- silicon (space group P6_3/mmc), hexagonal-diamond structure, in shear on (0001) along [1-100], other stresses relaxed: r2SCAN meta-GGA shear modulus (at small strain) 54 GPa
- the reaction HfCp2(NH)* → HfCp(NH)* + (Cp)* on Hf/N-terminated HfN(100): optB88-vdW//rev-vdW-DF2 (remark: the same calculation in rev-vdW-DF2 missed its lab check; an adsorbate's ring lies on the surface, and has nearly left its metal) activation barrier from the adsorbed reactant 0.17 eV
- gaseous Nb(NH2)3, name: triamidoniobium: binary-encounter-Bethe (BEB) theory on G0W0 levels//ωB97X-D3(BJ) (remark: not checked against measurements) electron-impact ionization rate coefficient (Maxwellian electrons, kT = 2 eV) 1.5e-15 m³/s, electron-impact ionization rate coefficient (Maxwellian electrons, kT = 3 eV) 7.6e-15 m³/s, electron-impact ionization rate coefficient (Maxwellian electrons, kT = 5 eV) 3.4e-14 m³/s, electron-impact ionization rate coefficient (Maxwellian electrons, kT = 10 eV) 1.3e-13 m³/s
- an SnS-type monolayer of SiTe, in a form with the polar displacement along the diagonal, on its own relaxed lattice: r²SCAN+rVV10 (remark: not checked against measurements; the gap closes away from the polar form, so it's sensitive to the k-mesh; the gap closes, so it's sensitive to the k-mesh) energy relative to the polar form 35.89 meV per 4-atom cell
- gaseous Ir(NH3), name: ammineiridium: binary-encounter-Bethe (BEB) theory on G0W0 levels//ωB97X-D3(BJ) (remark: not checked against measurements) total electron-impact ionization cross section at 50 eV 14.3 Å², total electron-impact ionization cross section at 70 eV 14.3 Å², total electron-impact ionization cross section at 100 eV 13.4 Å², total electron-impact ionization cross section at 200 eV 10.3 Å², total electron-impact ionization cross section at 500 eV 5.97 Å², total electron-impact ionization cross section at 1000 eV 3.59 Å²
- pristine (110) surface of rutile SnO2, ordered monolayer of the sulfonic acid C6H6O3S (R-SO3H → RSO3* + H*, R = phenyl, H* on a surface anion): rev-vdW-DF2 (remark: this kind of calculation missed its lab check; sensitive to the slab's thickness; at one density or more, not every molecule is bonded to the surface) packing density with the lowest energy per molecule (out of 2.33, 3.11 and 4.66) 2.33 molecules/nm²
- α-gallium oxide, Mn_{i}, at the chemical-potential limit giving the lowest formation energy, Δμ(Mn) = -0.98 eV (elemental reference): r²SCAN with HSE06 band edges (remark: a lower state may be missing; not checked against measurements) formation energy with Fermi level at valence band top (charge +2) -3.24 eV, formation energy with Fermi level at valence band top (charge +1) 1.02 eV
- the reaction (CH3)2NNH2* → CH3N(CH2)NH2* + H* on Mo(110) precovered with 2.3 acac per nm², 1.75 nm² cell, acac: acetylacetonate: r²SCAN+rVV10//rev-vdW-DF2 (remark: the same calculation in rev-vdW-DF2 missed its lab check on clean surfaces' barriers; the layer has a lower arrangement that the search missed; any barrier to entering the layer is left out) energy of the transition state relative to the gas-phase reactant -0.88 eV
- CH3C(O)2CHCO on Ir(100): optB88-vdW//rev-vdW-DF2 (remark: the same calculation in rev-vdW-DF2 missed its lab check) formation energy (against CH4(g), H2O(g) and H2(g)) 3.77 eV
- amorphous phase of Al3O3N, reaction Al-N + H2 → Al-H + H-N of one molecule with one Al-N bond, lowest identified by screening such bonds: rev-vdW-DF2 on r²SCAN+rVV10 geometries (remark: barely checked against measurements; a learned potential made the glass; probably about 0.2 eV too low, to judge by coupled cluster on molecules; the search is unsure in glasses with a metal) transition-state energy (relative to the free gas and the empty glass) 1.31 eV
- the aqueous cleavage of the Si-O bond of Si(OH)F2-OSi(OH)3 (a cluster model of SiO2) by F⁻ with NH4⁺, 3 further explicit waters, etchant at 1 mol/L, its parts already together, associative path: PBE0-D3(BJ)/SMD//B3LYP-D4 (remark: this method missed its lab check) Gibbs energy of the third intermediate relative to the separated reactants (adduct, 25 °C) 34.2 kJ/mol, Gibbs energy of the product complex relative to the separated reactants (25 °C) -13.2 kJ/mol
- α-quartz GeO2 (space group P3121), Hf on Ge's site next to N on O's site, charge +1, spin 1, about C1 symmetry, nucleus: O with 1 Ge at 1.73 Å and 1 Hf at 1.90 Å, 2.88 Å from the atom with the most spin: HSE06 hybrid DFT isotropic ¹⁷O hyperfine coupling a -1.09 MHz, axial ¹⁷O hyperfine coupling b (A∥ = a + 2b) -1.38 MHz, quadrupole coupling eQVzz/h of ¹⁷O -4.80 MHz, field-gradient asymmetry η 0.25, net spin on the atom (in its Voronoi cell) 0.014 electrons, net p spin on the atom (in its PAW sphere) 0.013 electrons
- hydroxyl-covered hexagonal La2O3(0001) bearing 10.0 OH groups per square nanometer, surface O atom (bonded to 3 La, and to In of the adsorbate; 0.8 Å below the adsorbate-free surface's top heavy atom) beside the adsorbed product of the step O-H* + InMe3 → O-InMe2* + CH4, θ = 0.83 nm⁻²: PBEsol ΔSCF on r²SCAN+rVV10 geometries (remark: its lab check passed, but had no case like this; one of several forms of this termination; the surface is metastable, as it has a lower form; the substrate's O line converged slowly; the product may have lower forms; a little less sure, as it converged slowly) core-level O 1s binding-energy shift (relative to the substrate's own line) 0.50 eV
- bare Pd(111) substrate, ordered monolayer of the amine C6H7N (R-NH2 → RNH2*, R = phenyl): BEEF-vdW on rev-vdW-DF2 geometries (remark: this kind of calculation missed its lab check; r2SCAN+rVV10's magnetism here may be an artefact; at one density or more, not every molecule is bonded to the surface; at one density or more, without spin, though the layer may be magnetic) packing density with the lowest energy per molecule (out of 3.81, 4.36 and 5.09) 4.36 molecules/nm²
- SiH2(NEt2)2 adsorbed on a free monolayer of WSe2, non-dissociative adsorption, θ = 0.66 nm⁻²: HSE06-D3//r²SCAN+rVV10 (remark: not checked against measurements) adsorption energy (negative if bound) -1.02 eV
- Ge(100)-(2×1), with one SH and one H on each dimer, and every SH on the same side of the row, etch step (*Ge)2(*GeH)Ge(SH) + HF(g) → (*Ge)2(*GeH)GeF + H2S(g) (HF replacing SH), at the Ge that starts bonded to S at 2.27, Ge at 2.45, Ge at 2.46 and Ge at 2.51 Å, whose 2.27 Å bond breaks, 1.28 nm² cell: transition-state theory on r²SCAN+rVV10 (remark: this method missed its lab check on barriers) log10 of the rate of crossing the barrier in s⁻¹ (from the gas at 1 Torr, per free site, 25 °C) -7.7, log10 of the rate of crossing the barrier in s⁻¹ (from the gas at 1 Torr, per free site, 250 °C) -3.2, log10 of the rate of crossing the barrier in s⁻¹ (from the gas at 1 Torr, per free site, 600 °C) -0.7, log10 of the rate constant of crossing the barrier in s⁻¹ (from the adsorbed state, 25 °C) -5.9, log10 of the rate constant of crossing the barrier in s⁻¹ (from the adsorbed state, 250 °C) 2.0, log10 of the rate constant of crossing the barrier in s⁻¹ (from the adsorbed state, 600 °C) 6.2
- amorphous phase of InGaZnO4, reaction In-O + H2 → In-H + H-O of one molecule with one In-O bond, average of 3 typical bonds: r²SCAN+rVV10 (remark: barely checked against measurements; a learned potential made the glass; probably about 0.2 eV too low, to judge by coupled cluster on molecules; the search is unsure in glasses with a metal; reducing the cations instead may be far more favourable) transition-state energy (relative to the free gas and the empty glass) 1.62 eV
- zincite (zinc oxide), (Ag_{Zn}–S_{O}) defect complex, charge 0, spin 1/2, about C3v symmetry, nucleus: O with 4 Zn at 1.96 to 1.98 Å, 5.41 Å from the atom with the most spin, mean of 3 alike: HSE06 hybrid DFT isotropic ¹⁷O hyperfine coupling a -6.36 MHz, axial ¹⁷O hyperfine coupling b (A∥ = a + 2b) -2.50 MHz, quadrupole coupling eQVzz/h of ¹⁷O -0.57 MHz, field-gradient asymmetry η 0.43, net spin on the atom (in its Voronoi cell) 0.015 electrons, net s spin on the atom (in its PAW sphere) 0.001 electrons
- a-InGaO (In:Ga = 2:1), Ga atom (neighbours O at 1.87, 1.89, 1.95 and 1.98 Å; H at 1.93 Å; nearest metal In at 3.03 Å; 1.93 Å from the defect) at an O vacancy with one H 2.6 Å away (charge -1; as H on metal; the missing O was bonded to 3 In and 1 Ga; the metals nearest to the vacant site are In at 1.7 Å, Ga at 2.2 Å, In at 2.2 Å, Ga at 2.5 Å and Ga at 3.5 Å): r²SCAN ΔSCF (remark: not checked against measurements; a learned potential made the glass; metals trap two of the electrons, and in HSE06 such forms are almost never as stable as charge +1; without the cell's charged background, about 0.2 eV higher per unit of positive charge) core-level Ga 2p binding-energy shift (relative to its element's mean in the defect-free film) 0.17 eV
- amorphous HfO2 with 6.7 OH per nm², surface Hf atom (bonded to 6 O, and to I of the adsorbate; 3.2 Å below the adsorbate-free surface's top heavy atom) beside reacted SiI4 (split into I3Si (on O) and I (on Hf)), coverage 0.84 per nm²: r²SCAN ΔSCF on r²SCAN+rVV10 geometries (remark: its lab check passed, but had no case like this; one small patch, and a learned potential made the glass; other products may be lower; less sure for a transition metal in a compound) core-level Hf 4f7/2 binding-energy shift (relative to the substrate's own line) 0.31 eV, initial-state part of the Hf 4f7/2 shift (relative to the substrate's own line) 0.39 eV, final-state (screening) part of the Hf 4f7/2 shift (relative to the substrate's own line) -0.08 eV
- bare Rh(111) substrate, ordered monolayer of the sulfonic acid C6H6O3S (R-SO3H → RSO3* + ½ H2, R = phenyl), grafting density 4.02 molecules/nm², 2 per simulation cell: rev-vdW-DF2 (remark: this kind of calculation missed its lab check; such changes were mostly too negative) change in work function on coating -2.66 eV
- silicon carbide (space group F-43m), P substituting for Si at the C core of a 90° Shockley partial, Burgers vector 1/6⟨112⟩, line along ⟨110⟩, glide plane (111), core structure: glide set, with the double-period reconstruction, one defect per 12.3 Å of line: r2SCAN meta-GGA distance from P to its nearest atom (at the core, charge +1) 1.77 Å, Löwdin charge of P (at the core, charge +1) 1.30 e, distance of its best site from the core's centre (charge +1) 3.1 Å, excess Voronoi volume of its best site in the clean core (charge +1) -4.2 %
- α-cristobalite SiO2(101) with 4.9 single silanols per nm², reaction O-SiH2(NEt2)* + O → O-SiH2(NEtCHMe)* + OH (hydrogen abstraction by a radical; following O-H* + SiH2(NEt2)2 → O-SiH2(NEt2)* + HNEt2; the grafted Si is bonded to one O of the surface), 1.63 nm² cell: r²SCAN+rVV10 change in the cell's outward dipole (after the step, with any gaseous product gone, from the surface before the step) 0.04 e Å
- layered hexagonal AlN alloyed with Zn and Ti (8.33% and 8.33% of the cation sublattice, respectively), flat layers imposed, epitaxial constraint: wurtzite-phase (0001), biaxial strain +1%, single quasirandom configuration, Al40Zn4Ti4N48: r²SCAN+rVV10 volume per cation site 19.16 Å³, c/a ratio 1.391, mean in-plane stress (positive if tensile) -23.6 GPa
- Si–O bond scission in aqueous Si(GeH3)3-OH, a molecular model of SiGe, by H2O with the aid of H3PO4, 3 additional explicit H₂O, etchant at 1 mol L⁻¹, associative reaction path: ωB97M-V/SMD//B3LYP-D4 (remark: this method missed its lab check; the change with temperature is unreliable) Gibbs energy barrier at 80 °C (largest rise from the reactants or any minimum reached first) 88.0 kJ/mol, log10 of the Eyring rate per bond in s⁻¹ (80 °C, 1 mol/L of etchant) -0.2, Gibbs energy barrier at 160 °C (largest rise from the reactants or any minimum reached first) 104.6 kJ/mol, log10 of the Eyring rate per bond in s⁻¹ (160 °C, 1 mol/L of etchant) 0.3
- Au(111) + 20.6 O/nm² (adsorbed on the bare surface), reaction H2O(g) → O(surface) + H2(g), surface area of 0.87 nm² per cell: rev-vdW-DF2//r²SCAN+rVV10 (remark: r2SCAN+rVV10 missed its lab check; a rebuilt layer, which a real surface needn't reach) mean reaction energy (from zero up to this coverage) 2.26 eV
- dimolybdenum nitride (space group I4_1/amd), Li_{i}: PBEsol on r²SCAN geometries (remark: not checked against measurements; the host's order may not be its lowest; the perfect host can distort, which makes this less sure) solution energy (against bulk Li) 3.33 eV
- rhombohedral bismuth selenide (space group R-3m), K_{i}: r²SCAN+rVV10 with HSE06 band edges (remark: a lower state may be missing; this method missed its lab check) highest stable charge 1 e, lowest stable charge 0.00 e
- wet-etch step in which HBr in water breaks the Cd-Se bond of the CdSe cluster model Cd(OH)(H2O)2-SeH, via initial addition of the incoming ligand to the metal, 1 M etchant as a preformed complex, 3 added explicit waters: ωB97M-V/SMD//B3LYP-D4 (remark: this method missed its lab check; includes the metal's uptake of water; the metal may hold too few waters) electronic energy of the reactant complex relative to the separated reactants -148.3 kJ/mol, electronic energy of the first transition state relative to the separated reactants (Cd-Br forms) -137.1 kJ/mol, electronic energy of the intermediate relative to the separated reactants (with the bond whole and a new group other than water on the metal) -169.4 kJ/mol, electronic energy of the second transition state relative to the separated reactants (Cd-Se breaks) -115.3 kJ/mol, electronic energy of the product complex relative to the separated reactants -118.0 kJ/mol
- N on O's site near the interface of Al2O3 on Al0.25Ga0.75N(0001), 2.9 Å into the amorphous Al2O3 from interface 2, the N face, (000-1), of Al0.25Ga0.75N against Al2O3, at a site bonded to 3 Al: HISS (remark: one site in one model; the same calculation in HSE06 missed its lab check) transition level above valence band of Al0.25Ga0.75N (0/-1) 2.40 eV
- the reaction Co(acac)2* → Co(CH3C(O)CC(CH3)O)(acac)* + H* on Co/Si-terminated CoSi2(110), acac: acetylacetonate: rev-vdW-DF2 C-H distance in the transition state (breaking bond) 1.83 Å, magnitude of the transition state's imaginary frequency (rigid slab) 625 cm-1, net Bader charge on the adsorbate in the transition state -2.32 e, zero-point correction to the forward barrier -0.21 eV
- amorphous phase of Y2O3, one triplet O2 molecule, lowest-energy interstitial site of one cell, centre 2.05 Å from the nearest pristine host atom, shortest nonbonded contact O···O 2.58 Å: rev-vdW-DF2 on r²SCAN+rVV10 geometries (remark: not checked against measurements; a learned potential made the glass; bonds of the glass change; the search can miss sites where the gas takes an electron or reacts; the gas is partly an ion, which semilocal DFT favours) solution energy (from the free gas, negative if bound) -0.10 eV